Computed values

r²SCAN run on Mg2Cd5Te2Se5 (Imm2) finished: average volume per atom = 29.7 A^3/atom